We ran PBE0-D3(BJ)/SMD//B3LYP-D4 with no outer waters on the aqueous equilibrium [Au(NH3)(H2O)3]³⁺ + NH3 ⇌ [Au(NH3)2(H2O)2]³⁺ + H2O (remark: the same calculation in ωB97M-V/SMD missed its lab check; the method's mean absolute error on like measurements is 8.8 log units) and found that its log10 of the binding constant at 25 °C is 21.3. When the (211) twin boundary in monoclinic HfO2 is calculated with r²SCAN (remark: not checked against measurements; may depend on the cell's size), the work of separation to the crystal's plain, relaxed faces is 2.67 J/m². When the H–N complex (H_i–N_O) in sinoite (Si2N2O) (charge -1, spin 1/2, about Cs symmetry, nucleus: Si with 1 O at 1.63 Å and 3 N at 1.71 to 1.73 Å, 3.02 Å from the atom with the most spin, mean of 2 alike) is calculated with HSE06 (remark: this charge is never the stable one), the net spin on the atom (in its Voronoi cell) is 0.015 electrons, the net s spin on the atom (in its PAW sphere) is 0.005 electrons, the net p spin on the atom (in its PAW sphere) is 0.006 electrons and the net d spin on the atom (in its PAW sphere) is 0.001 electrons. We ran PBEsol on HSE06 geometries on Ge on the Hf site in hafnon (HfSiO4) (charge state -1, total spin 1/2, approximate point group C2v) (remark: this charge is never the stable one) and found that its net spin on all the Ge atoms is 0.41 electrons, its net spin on all the Hf atoms is 0.01 electrons, its net spin on all the O atoms is 0.55 electrons and its net spin on all the Si atoms is 0.03 electrons.